| Crystal | Symmetry | Theory | Remark | Density of electronic states g(E) within roughly 0.4 eV on either side of the Fermi level [states/eV per atom] | Spin polarization around the Fermi energy [%] | Largest on-site spin moment [μ_B] |
|---|---|---|---|---|---|---|
| MnCoFe6Pd2Ni2 | Pm | DFT (PBEsol) | doubtful | 0.986 | -21.64 | 2.675 |